DD-r²SCAN predicts that the point defect Tc_In in bixbyite In2O3 (In sublattice position coordinated by 6 O atoms, mean separation 2.19 Å, total spin magnetization 2 μB (charge state +2), 3 μB (charge state +1), metastable state of the +1 defect) (remark: from an extrapolated curve; such barriers missed their lab check, and real ones can be far lower) has a height of the crossing point above the initial-state minimum in the configuration coordinate diagram, electron capture at q = +2 of 0.02 eV.
r²SCAN ΔSCF on r²SCAN+rVV10 geometries predicts that an O atom (bonded to C, and to 2 Hf of the surface) of intact adsorbed CoCp(CO)2 on bare monoclinic HfO2(001) (coverage 0.95 per nm²) (remark: not checked against measurements; the surface is metastable, as it has a lower form; a bond of the surface opens; less sure, as electrons probably drifted into a level that the hole pulls down) has a core-level O 1s binding-energy shift (relative to O bonded to C in gaseous CoCp(CO)2) of -1.41 eV and a final-state (screening) part of the O 1s shift (relative to O bonded to C in gaseous CoCp(CO)2) of -1.40 eV.
BEEF-vdW on rev-vdW-DF2 geometries gives an ordered monolayer of the sulfonic acid C12H26O3S (R-SO3H → RSO3* + H*, R = dodecyl, H* on a surface anion) on clean AlN(10-10) surface (2.59 molecules/nm², 2 per cell) (remark: this kind of calculation missed its lab check; such changes were mostly too negative) a work function change upon coating (vacuum level shift, no band bending) of -0.24 eV.
rev-vdW-DF2 gives one Sb dopant atom occupying a lattice site in the surface plane of FM Ni(111) a Sb height above the topmost atoms of the clean surface of 0.58 Å, an off-centre displacement of the antimony atom of 0.58 Å, a shortest d(Sb–Ni) of 2.57 Å, a q_Bader(Sb) of 0.25 e, a change in the slab's total magnetization of -2.0 μB and a maximum displacement of the host atoms of 0.04 Å.